formula	symmetry	theory	ΔEf [eV per atom]
La2Zn4SnGe3	P-4m2	r2SCAN	-0.47
SrCuBi2	P4/nmm	r2SCAN+rVV10	-0.46
Ru2MoGa	P4/mmm	r2SCAN	-0.21
Zr2Co3Si5	Ibam	r2SCAN	-0.70
Fe4Rh4Ir5	I4/m	r2SCAN	-0.10
MnTaTe4	P2/m	r2SCAN+rVV10	-0.38
Sr3Au2As4	C2/m	r2SCAN+rVV10	-0.94
Ba2Zn2GeSi	P4mm	r2SCAN	-0.48
YCo4Ge2	P4_2/mnm	r2SCAN	-0.30
K2AcPuO6	P2_1/c	r2SCAN+U	-2.66
Y3Zr3CuTe2	P-62m	r2SCAN	-0.70
Y4Zn3Ga	R-3m	r2SCAN	-0.47